Simulation summary

With DFT (r2SCAN), we obtain for intermetallic Ti$_2$WRh (P4/mmm) a shear modulus of 79.6 GPa, a Young's modulus of 212 GPa, a Poisson ratio of 0.33, a density of 10.4 g/cm³, a hydrostatic bulk modulus of 207 GPa and a universal anisotropy index of 0.23.